Calculated properties

N on O's site in amorphous InGaZnO4, at an O site originally bonded to In at 2.05 Å, In at 2.06 Å, In at 2.12 Å by HSE06 (relaxed in HSE06) (remark: a learned potential made the glass; not checked against measurements, and a related check on crystals missed; the RPA puts such levels lower in energy; one site in one model; includes a lasting rearrangement of the glass) -> transition level below conduction band (+1/-1) 0.91 eV
low-cristobalite SiO2(101) carrying 4.9 single silanol (≡Si–OH) sites per nm², etch step (*O)3Si(CH3) + HCl(g) → (*O)2SiCl(CH3) + *OH (HCl breaking the Si-O back bond), A_cell = 1.63 nm² by RPBE//r2SCAN+rVV10 (remark: not checked against measurements) -> adsorption energy before reaction (negative if bound) -0.10 eV, reaction energy (from the separated reactants to the product) 0.60 eV, reaction energy (from the separated reactants to the product, at the best site found) 0.57 eV
a single Ru adatom on one layer of pseudomorphic Cu on Ru(0001) by DFT-PBEsol (remark: not checked against measurements; the adatom is metastable, as it's lower once it enters or rearranges the surface; it may sink or react before it hops; it's partly embedded in the top layer; the added element's arrangement is assumed) -> hopping diffusion barrier in the easiest direction 0.921 eV, barrier for exchange with a surface atom 0.210 eV